We ran r²SCAN on La on Si's site with added H near the interface of nitrided SiO2 on the polar faces of 4H-SiC (2.9 Å deep on the 4H-SiC side of interface 1, nitrided SiO₂/Si-face 4H-SiC(0001)) (remark: one site in one model; a broken-symmetry spin state; not checked against measurements) and found that its hydrogen binding energy (positive when bound, relative to the free atom) for a charge-conserving reaction at q = +2 is 2.35 eV.